Calculated properties

Formula  Space group  System  Theory  Remark  Result
NiAl  Pm3̄m  dissolved V, rich limits from the elemental reference phases or the onset of spontaneous vacancy formation, neglecting secondary compound phases  RPBE on r2SCAN geometries  the same calculation in r2SCAN missed its lab check; this route is in doubt  equilibrium activation energy of diffusion by Ni vacancies, from its most stable site (Ni-rich) 5.06 eV; equilibrium activation energy of diffusion by Ni vacancies, from its most stable site (Al-rich) 2.38 eV
Ni₂Al₃  P3̄m1  dissolved Li, rich limits from the elemental reference phases or the onset of spontaneous vacancy formation, neglecting secondary compound phases  PBEsol on r2SCAN geometries  the same calculation in r2SCAN missed its lab check; this route is in doubt  equilibrium activation energy of diffusion by Ni vacancies, from its most stable site (Ni-rich) 5.74 eV; equilibrium activation energy of diffusion by Al vacancies, from its most stable site (Ni-rich) 2.75 eV; equilibrium activation energy of diffusion by Ni vacancies, from its most stable site (Al-rich) 2.93 eV; equilibrium activation energy of diffusion by Al vacancies, from its most stable site (Al-rich) 5.11 eV
NiSi₂  Fm3̄m  dissolved Ir, rich limits from the elemental reference phases or the onset of spontaneous vacancy formation, neglecting secondary compound phases  optB86b-vdW on r2SCAN geometries  the same calculation in r2SCAN missed its lab check; this route is in doubt  equilibrium activation energy of diffusion by Ni vacancies, from its most stable site (Ni-rich) 6.66 eV; equilibrium activation energy of diffusion by Ni vacancies, from its most stable site (Si-rich) 5.24 eV
Ni3Si  Pm-3m  dissolved Hf, rich limits set by the pure elements or spontaneous vacancies, ignoring other compounds  RPBE on r2SCAN geometries  the same calculation in r2SCAN missed its lab check; this route is in doubt  equilibrium activation energy of diffusion by Ni vacancies, from its most stable site (Ni-rich) 3.85 eV; equilibrium activation energy of diffusion by Ni vacancies, from its most stable site (Si-rich) 1.40 eV